DFT results

Calculations on Pca2₁ Hf0.5Zr0.5O2 with 6.25% Y on cation sites, compensated by vacancies on 1.56% of O sites (zero stress, single Hf15Zr15Y2O63 SQS, homogeneous polarization switching via the tetragonal phase) with r2SCAN+rVV10 (remark: not checked against measurements) yield a barrier height for polarization switching of 46.5 meV per formula unit, an E_reversed − E_initial (dopants fixed in place) of 16.5 meV per formula unit and a c-axis spontaneous polarization, half the polarization change on switching of 48.8 μC/cm2.